Calculations on WMo3SeTe7 (space group Pm, #6) with vdW-DF-cx (remark: doubtful: it includes the strain energy of another functional's geometry) yield an E_form of -0.17 eV atom⁻¹. With PET-OMat-S (machine-learned potential), we obtain for ordered Si2.5Ge0.5N4 (space group I-4, #82) an E_form of -0.89 eV atom⁻¹. Calculations on AlBNP (space group P3m1, #156) with DFT (PBE) yield an E_form of -0.74 eV atom⁻¹. With DFT (r2SCAN), we obtain for Lu2ScTaO7 (space group Ama2, #40) (remark: doubtful: it includes the strain energy of another functional's geometry) an E_form of -3.67 eV atom⁻¹. With PET-OMat-S (machine-learned potential), we obtain for VSe2 (space group P-3m1) (remark: not the ground state; doubtful: it includes the strain energy of another functional's geometry) an E_form of -0.67 eV atom⁻¹. With DFT (PBEsol), we obtain for Hf5ZrTiN7 (space group R3m, #160) (remark: doubtful: it includes the strain energy of another functional's geometry) an E_form of -1.95 eV atom⁻¹. Calculations on ordered Sc0.8In0.2N (space group I4/mmm, #139) with WC (remark: doubtful: it includes the strain energy of another functional's geometry) yield an E_form of -1.85 eV atom⁻¹. Experiment gives Ni3S2 (R32) a formation enthalpy of -216.3 kJ/mol, or -0.4484 eV/atom (hexagonal, 298 K). Calculations on Ni3S2 (space group R32) with DFT (r2SCAN) yield an E_form of -0.45 eV atom⁻¹. With PW91, we obtain for Nb3CN2 (space group Amm2, #38) (remark: doubtful: it includes the strain energy of another functional's geometry) an E_form of -0.90 eV atom⁻¹. With MACE-MPA-0 (machine-learned potential), we obtain for BiSb3SSe5 (space group Cm, #8) (remark: doubtful: it includes the strain energy of another functional's geometry) an E_form of -0.23 eV atom⁻¹. Calculations on In6AsSb5 (space group P3m1) with PET-MAD-S 1.6 (machine-learned potential) yield an E_form of -0.25 eV atom⁻¹. With DFT (PBE), we obtain for TaRu2Al (space group P4/mmm, #123) (remark: doubtful: it includes the strain energy of another functional's geometry) an E_form of -0.65 eV atom⁻¹. With SCAN, we obtain for Ge8S2Se5Te (space group Pm, #6) (remark: doubtful: it includes the strain energy of another functional's geometry) an E_form of -0.17 eV atom⁻¹. With PET-MAD-S 1.6+D3(BJ) (machine-learned potential), we obtain for a sheet of BiSbTe3 (space group P2_1/m, #11) (1 ML) an E_form of -0.16 eV atom⁻¹. Calculations on ordered Mo0.5W0.5Si2 (space group Cmmm, #65) with DFT (PBEsol) yield an E_form of -0.53 eV atom⁻¹. With DFT (r2SCAN), we obtain for AgBiCrMoO8 (space group I-4, #82) (remark: doubtful: it includes the strain energy of another functional's geometry) an E_form of -1.66 eV atom⁻¹.